Simulation summary

## beta-UO3 (P2_1)
PBE+D3 results
formation energy from the elements: -2.9 eV per atom
lab value: formation enthalpy = -292.6 kcal/mol (β, 298 K, solution calorimetry)

## CsCeCdSe3 (Cmcm)
rev-vdW-DF2 results
formation energy from the elements: -1.3 eV per atom